| Formula | Space group | Functional | Calculated minimum vertical gap between the valence and conduction bands [eV] |
|---|---|---|---|
| TlFe2Te2 | Cmmm | r2SCAN | 0.33 |
| Ga3Al5O12 | R3 | HSE06 | 6.54 |